Calculations on the O-H pair (O(S)–H(i)) in 2H-molybdenum(IV) sulfide (2H polytype, at the measured lattice, charge 0, Cs symmetry, local vibrational mode: the 2nd highest of 4, a bend or wag of H across its bond to O) with r²SCAN yield a fractional contribution of the defect's hydrogen atom to the kinetic energy of the mode of 0.87, a fractional contribution of the defect's oxygen atom to the kinetic energy of the mode of 0.13 and an angle between the c axis and the displacement of the defect H atom of 90 degrees.